DFT results

## hydroxylated α-quartz SiO2(0001) with 9.7 geminal Si–OH per nm², band of the rock of CH3 bonded to Si (mixed with the antisymmetric Si-C stretch of CH3 bonded to Si; the 2nd highest in wavenumber of 3 such; 2 modes per cell) at the reacting site after the step O-H* + SiMe3(NMe2) → O-SiMe3* + HNMe2, simulation cell of 1.4 nm²
DFT-PBEsol results
remark: not checked against measurements; the product may have lower forms; rough, from few k-points
IR intensity per cell summed over both in-plane directions: 83 km/mol